orthorhombic ordered AlAs0.75Sb0.25 [Pmm2] by DFT (LDA) => electron band mass 0.17 m₀
tetragonal CaLiRbTe2 [I-4m2] by optPBE-vdW => electron band mass 0.61 m₀
tetragonal GeMgN2 [I-42d] by MS1 => electron band mass 0.24 m₀
rhombohedral F6IK [R-3] by DFT-PBEsol (remark: doubtful) => electron band mass 2.84 m₀
HfGeO4 [P21212] by DFT-PBEsol => electron band mass 0.42 m₀
monoclinic HfMgO3 [C2/m] by WC => electron band mass 0.40 m₀
monoclinic In2N4ScY [P2/m] by TM => electron band mass 0.23 m₀
tetragonal As2CaMgRb2 [P-4m2] by SOGGA => electron band mass 0.15 m₀
tetragonal Ga2MgN4Sn [I-42m] by DFT (LDA) => electron band mass 0.15 m₀
orthorhombic Br2CaClNa [Cmcm] by DFT-HSE06 => electron band mass 0.35 m₀
monoclinic Li3OPSe3 [Cm] by DFT-r2SCAN => electron band mass 0.89 m₀
GaAl2SbP2 [Cm] by DFT-PBEsol (remark: doubtful) => electron band mass 0.34 m₀
monoclinic KSe4TeTl [Cm] by DFT-PBEsol => electron band mass 0.18 m₀
triclinic AsP3SiSnZn2 [P1] by DFT (LDA) (remark: doubtful) => electron band mass 0.18 m₀
CaPbCl4 [P4/mmm] by r2SCAN-L => electron band mass 0.46 m₀
monoclinic Ag4BaCaS4 [C2/m] by WC => electron band mass 0.14 m₀